Simulation summary

trigonal Zr6IrTe2 (P31m), Hf(Zr) defect (14-fold site), 1/18 substitution by r2SCAN -> unit-cell parameter a 7.816 Å, lattice constant c 3.699 Å, mean dopant–neighbour distance over the 2 closest atoms 2.653 Å, atomic volume change ΔΩ/Ω0 -0.223 %
HfZrGa2 (I41md), (110) surface, 4.1 Å film by r2SCAN -> specific surface energy 1.79 J/m2
Ba3InS4Cl (I4/mcm), neutral O interstitial, 36-atom cell, from the pure elements by r2SCAN -> defect formation energy -0.82 eV
La8PtGe5 (I-4) by r2SCAN -> unit-cell parameter a 9.258 Å, lattice constant c 9.555 Å
monoclinic Hf3Cu4Si4 (C2/m), H(i)⁰ defect, 33 atoms/cell by HSE06 -> N(E) within ~0.4 eV of EF 0.301 states/eV per atom
monoclinic Sn3Ge5Si4 (Cm), In(Sn) defect (next to 3 Ge and 1 Sn), 1/9 substitution by PBEsol (remark: doubtful) -> ΔE_sub 0.38 eV
tetragonal Y3Zn2Ga (P4/mmm), (110) face, d_slab = 9.9 Å by PBEsol -> electron work function 3.62 eV
tetragonal Cu2InGaS4 (I-42m), Ag(Cu) defect, 1/8 substitution by HSE06 (remark: doubtful: it includes the strain energy of another functional's geometry) -> ΔE_sub 0.53 eV
L12 Fe3Ga, Sc(Ga) defect, 1/8 substitution by PBEsol -> unit-cell parameter a 3.616 Å, mean dopant–neighbour distance over the 12 closest atoms 2.620 Å, atomic volume change ΔΩ/Ω0 1.512 %
hexagonal Sr3Pt (P6322) by SevenNet-l3i5 (machine-learned potential) -> volume 42.6 Å3/atom
tetragonal Hf5TaFe4 (P4/mmm), (110) face, d_slab = 4.4 Å by PBEsol -> electron work function 4.07 eV
trigonal MgCd5S6 (P3m1) by HSE06 -> calculated largest gap near EF 2.388 eV, calculated highest occupied to lowest unoccupied eigenvalue gap 2.388 eV
Pb4CdTe5, (100)-oriented film, approx. thickness: 8 Å, orientation: {322} (parent cubic basis), substitution: S for outermost Te by PBEsol+D3(BJ) -> electron affinity (EA) 4.11 eV
tetragonal Cs2MoOBr5 (I4mm), (100) face, d_slab = 15.0 Å by PBEsol -> calculated electronic band gap 0.47 eV
rhombohedral HfSnPtSe6 (R3) by optB88-vdW -> calculated electronic band gap 0.68 eV
monoclinic Sr2Bi2O5 (P21/c), Va(Bi)⁰ defect, 36 atoms/cell by WC -> net spin magnetisation per cell 1 μB, maximum local spin moment 0.760 μB
tetragonal MgZn2SnSe4 (I-42m) by r2SCAN -> volume 26.9 Å3/atom
CoPt2 (P-62m), (10-10) surface, 18.9 Å film by MEAM (force field) -> specific surface energy 1.82 J/m2
monoclinic Ti2Nb2In (C2/m), (010) face, d_slab = 11.1 Å by HSE12s -> calculated electronic band gap 0.00 eV
monoclinic Sb2STe2 (Cm), Va(S)⁰ defect (6-fold site), 30-atom supercell, elemental reference states by PET-OMAD-S+D3(BJ) (machine-learned potential) -> defect formation energy 1.76 eV
orthorhombic ZrCuGe (Pnma), (001) face, d_slab = 7.3 Å by PBEsol -> calculated electronic band gap 0.00 eV
monoclinic HfTa2Nb2C5 (C2/m), (100) face, d_slab = 10.6 Å by r2SCAN -> electron work function 3.79 eV
tetragonal Ti2CoGa (P4/mmm), (110) face, d_slab = 5.9 Å by r2SCAN+rVV10 -> specific surface energy 2.00 J/m2
CrCo2Zn2 (I4/mmm), Ti substituting for Cr, 1 in 5 by BEEF-vdW -> N(E) within ~0.4 eV of EF 0.821 states/eV per atom
M'-yttrium orthotantalate, Sn(Ta) defect, 1/4 substitution by GAM (remark: doubtful: it includes the strain energy of another functional's geometry) -> ΔE_sub 5.72 eV
tetragonal Lu2Sc2Cu4O4Se3S (I4mm) by r2SCAN (remark: doubtful: the cell and its end members may not have kept one structure) -> enthalpy of mixing ΔH_mix from the P4mm end members LuScCu2O2Se2 and LuScCu2O2S2 3.362 meV atom⁻¹
Sn3Ge2SiN8 (R3m), C substituting for N (site 1 of 4), 1 in 32 by r2SCAN -> calculated largest gap near EF 0.603 eV, calculated highest occupied to lowest unoccupied eigenvalue gap 0.000 eV
monoclinic Hg2Zn3Se3Te2 (Cm), Fe(Zn) defect (site 1 of 3), 1/9 substitution by GAM -> net spin magnetisation per cell 4.075 μB, maximum local spin moment 3.300 μB
monoclinic Ta4WTe10 (Cm), Va(Ta)⁰ defect (site 4 of 4), 45 atoms/cell by rVV10 -> N(E) within ~0.4 eV of EF 0.659 states/eV per atom
tetragonal Pd5Cu4 (I4/mmm) by MEAM (force field) -> volume 13.0 Å3/atom
monoclinic Ti2Nb3Ru5 (C2/m), (100) face, d_slab = 12.9 Å by HSE06 -> N(E) within ~0.2 eV of EF 0.520 states/eV per atom
trigonal BaPb2S3 (P-3m1), P(S) defect (next to 3 Ba and 3 Pb), 16.7% P doping by r2SCAN+rVV10 (remark: doubtful: the moment doesn't fit the electron count, so bands are partly filled on this k-mesh) -> net spin magnetisation per cell 0.755 μB, maximum local spin moment 0.153 μB